Compound	Space group	Case	Method	Remark	Result
(101) surface of α-cristobalite SiO2 with 4.9 Q³ silanols/nm²	-	band of the antisymmetric N-H stretch of NH2 bonded to Hf and N (one mode per cell) at the reacting site after the step O-HfCl3* + N2H4 → O-HfCl2(NHNH2)* + HCl (earlier: HfCl4 binds at O-H and loses Cl as HCl), simulation cell of 1.6 nm²	r2SCAN+rVV10	such values missed their lab check in r2SCAN+rVV10; the product may have lower forms	harmonic normal-mode frequency 3525 1/cm; ν_anh (Morse estimate) 3359 1/cm; ω_harm (D in place of H) 2606 1/cm
c-Si	-	substitutional germanium neighboring nitrogen at an interstitial site (Ge_{Si}–N_{i}), charge +1, Cs symmetry, local vibrational mode: the 2nd highest of 2	PBEsol at r2SCAN's lattice	-	harmonic wavenumber for a supercell of 64 lattice sites with single-k-point sampling 826 1/cm
(0001)-oriented β-Si3N4 with 6.0 NH2 and 6.0 NH surface species per nm²	-	band of the rock of CH3 bonded to N (the highest in wavenumber of 4 such; 2 modes per cell) at the reacting site after the step N-H* + HfCp(NMe2)3 → N-Hf(C5H5)(NMe2)2* + HNMe2, simulation cell of 1.5 nm²	r2SCAN+rVV10	such values missed their lab check in r2SCAN+rVV10; the product may have lower forms	intensity-weighted average harmonic wavenumber 1265 1/cm
monoclinic HfO2	P21/c	Si on Hf's site next to a vacancy of O, charge +2, at a 3-fold site of O and a 4-fold site of O, C1 symmetry, local vibrational mode: the highest of 2	HSE06 at r2SCAN's lattice	its lab check passed, but had no case like this; may lie within the host's longitudinal optical band	mode frequency (harmonic) 858 1/cm